DFT results

La5CuBi3(10-10) surface (#193) was studied in DFT (r2SCAN), where its E_vac − EF equals 3.54 eV. TcCuAl2(111) surface (#123) was studied in DFT (r2SCAN), where its E_vac − EF equals 4.79 eV. La2Pd3Au4(011) surface (#69) was studied in DFT (r2SCAN), where its E_vac − EF equals 3.75 eV. The (-112) surface of Ca4RuN4 (P-1) was studied in DFT (r2SCAN), where its E_vac − EF equals 2.72 eV. The (10-10) surface of ScTe (P63/mmc) was studied in DFT (r2SCAN), where its E_vac − EF equals 3.48 eV. Fe2Co5Ge(010) surface (#55) was studied in DFT (r2SCAN), where its E_vac − EF equals 4.63 eV. Within r2SCAN+rVV10, Sb3Te(021) surface (#63) is found to have an E_vac − EF of 4.52 eV. Ba3Ag4Sn4(114) surface (#71) was studied in DFT (r2SCAN), where its E_vac − EF equals 3.48 eV. The (100) surface of Yb5Si3 (I4/mcm) was studied in DFT (r2SCAN), where its E_vac − EF equals 2.79 eV. Ti2AlN MAX phase(10-10) surface was studied in DFT (r2SCAN), where its E_vac − EF equals 3.95 eV. Within DFT (r2SCAN), Ta4NiB(332) surface (#124) (no spin) is found to have an E_vac − EF of 4.39 eV. Ti3Bi2(01-12) surface (#166) was studied in DFT (r2SCAN), where its E_vac − EF equals 3.96 eV. Within DFT (r2SCAN), face-centered cubic Ni(111) surface (no spin) is found to have an E_vac − EF of 5.23 eV. When it is measured, the work function is 5.22 eV (fcc, single crystal, (111) face, thermionic emission). Within DFT (r2SCAN), Hf5Ga3(21-32) surface (#193) is found to have an E_vac − EF of 3.76 eV. LaCo2Ga5(010) surface (#71) was studied in DFT (r2SCAN), where its E_vac − EF equals 4.11 eV. Nd2BC(40-1) surface (#12) was studied in vdW-DF3-opt2, where its E_vac − EF equals 2.96 eV. TiTa2Mo(210) surface (#216) was studied in DFT (r2SCAN), where its E_vac − EF equals 4.00 eV. Within DFT (r2SCAN), the (2-1-12) surface of Zr6N (P-31m) is found to have an E_vac − EF of 3.19 eV. The (0001) surface of Ag3In2 (P-3m1) was studied in DFT (r2SCAN), where its E_vac − EF equals 4.26 eV. The (103) surface of LaTiN2 (Pmmn) was studied in DFT (r2SCAN), where its E_vac − EF equals 2.92 eV. Sr3Pt2Zn3(170) surface (#63) was studied in DFT (r2SCAN), where its E_vac − EF equals 2.59 eV. Within DFT (r2SCAN), the (10-10) surface of Sc3Ni2 (R-3) (no spin) is found to have an E_vac − EF of 3.47 eV. Within DFT (r2SCAN), ScB4(001) surface (#127) is found to have an E_vac − EF of 3.81 eV. CuAgAu2(102) surface (#123) was studied in DFT (r2SCAN), where its E_vac − EF equals 4.85 eV.